Calculations on trigonal ScIn5O4 [P-3m1] with PET-MAD, harmonic, on a structure that the potential relaxed and DFT didn't yield a minimum optical mode frequency at Γ from a machine-learning force field (MLFF, imaginary modes negative) of -16 cm^-1, a ML-potential frequency of the top Gamma-point phonon excluding the LO shift of 592 cm^-1, a minimum phonon frequency over cell-doubling q-points with a machine-learned interatomic potential (negative values denote imaginary frequencies) of -12 cm^-1, a MLIP minimum phonon frequency ω_min (negative if imaginary, otherwise 0) of -16 cm^-1 and a MLIP maximum phonon frequency of 592 cm^-1.

Calculations on cubic YNbF6 [Fm-3m] with r²SCAN yield a calculated density of 3.18 g cm⁻³, an energy relative to competing phases of 148 meV/atom and a cohesion energy of 5.63 eV/atom.

With r²SCAN, we obtain for FePd7Be8 [Pm-3m] a heat of formation of -0.50 eV/atom.

Calculations on rhombohedral CoAg6Sn [R-3m] with r²SCAN yield a maximum on-site magnetic moment of 2.00 μB, a μ_0M_s of 0.00 T, a magnitude of the spin polarization at the Fermi level of 0.00 % and an energy by which FM order is favored over the best competing order of -6 meV per magnetic atom.

With r²SCAN, we obtain for monoclinic Cu2Al2O5 [C2/m] a calculated density of 4.88 g cm⁻³, an energy relative to competing phases of 94 meV/atom and a cohesion energy of 5.33 eV/atom.

Calculations on Rh2BeAl [P4/mmm] with r²SCAN yield a net magnetization of 0.00 Bohr magnetons per atom.

Calculations on rhombohedral calcium carbonate [R3m] with r²SCAN yield a heat of formation of -2.38 eV/atom. In the lab, CaCO3 (R-3c) shows a formation enthalpy of -288.4 kcal/mol, or -2.501 eV/atom (298 K, from sum of reaction enthalpies).

With r²SCAN, we obtain for cubic Yb3Zn3Bi4 [I-43d] a net magnetization of 0.00 Bohr magnetons per atom.